First-principles data

FeGe4Mn, (100)-oriented film, roughly 9 Å in thickness, outermost Ge sites occupied by Si
functional: PBE
average distance from each atom to its closest neighbor: 2.380 Å
out-of-plane distance between the outermost atoms: 7.253 Å
shortest interatomic distance between a substituted site and the remainder of the film: 2.277 Å

Si4TiZr (Amm2), (010) slab, 7.2 Å thin film
functional: PBEsol
average distance from each atom to its closest neighbor: 2.492 Å
geometric slab thickness excluding atomic radii: 5.939 Å
minimum nearest-neighbour distance: 2.379 Å